Calculated properties

tetragonal AgAl7 (P4/mmm, #123)
functional: LDA+SOC
remark: doubtful
density of states within about 0.2 eV of the Fermi level: 0.383 states/eV per atom

rhombohedral Zr2Cu3Ga (R-3m, #166)
functional: DFT (PBEsol)
density of states within about 0.2 eV of the Fermi level: 1.011 states/eV per atom
spin polarisation near the Fermi level: 35.79 %
shear modulus (Hill average): 63.30 GPa
Young's modulus (Hill average): 164.4 GPa
elastic constant C11: 223.7 GPa
elastic constant C12: 94.55 GPa

Ti2CuAl (P4/mmm)
functional: DFT (PBEsol)
density of states within about 0.2 eV of the Fermi level: 1.146 states/eV per atom
mean Fermi velocity: 3.040 10⁵ m/s
Drude plasma energy (mean over directions): 4.912 eV
Drude plasma energy (in the basal plane): 5.495 eV
Drude plasma energy (along c): 3.462 eV
resistivity times mean free path, ρλ (mean over directions): 7.571 10⁻¹⁶ Ω m²

orthorhombic MoIrSi (Imma, #74)
functional: BEEF-vdW
density of states within about 0.2 eV of the Fermi level: 0.573 states/eV per atom